ordered Hf0.5Zr0.5O2 [P21, no. 4], silicon substitutional on oxygen (Si_O), chemically ordered alloy, host site 2a with 2 Zr/1 Hf/1 O coordination, d_avg = 2.21 Å by DFT-HSE06 -> distance between Si and its nearest neighbor O in the +6 charge state 1.75 angstrom, Si off-site displacement, q = +6 2.34 angstrom, distance between Si and its nearest neighbor O in the +2 charge state 1.72 angstrom, Si off-site displacement, q = +2 1.14 angstrom, distance between Si and its nearest neighbor O in the +1 charge state 1.81 angstrom, Si off-site displacement, q = +1 1.06 angstrom